Simulation summary

1. Mg2Ag2Al in C2/c: DFT-r2SCAN field gradient Vzz (Mg) 0.15 ×10²¹ V/m², field gradient's asymmetry (Mg) 0.59, quadrupole coupling size (Mg) 0.733 MHz, highest NQR line (Mg) 0.208 MHz, field gradient Vzz (Ag) 4.15 ×10²¹ V/m², field gradient's asymmetry (Ag) 0.61
2. tetragonal Ba₂MgAu₃Zn₄ in P-4m2, no. 115: DFT-r2SCAN resistivity times mean free path along worst axis 28.3 ×10⁻¹⁶ Ω m²